First-principles data

Within r²SCAN, chlorine on the sulfur site in Ag₃GeS₄ (#121) (1/16 substitution) is found to have a cell parameter a of 5.689 Å, a cell parameter along the c axis of 11.24 Å, a mean distance between the dopant and its 4 nearest neighbours of 2.845 Å and a relative change in volume per atom of 1.683 %.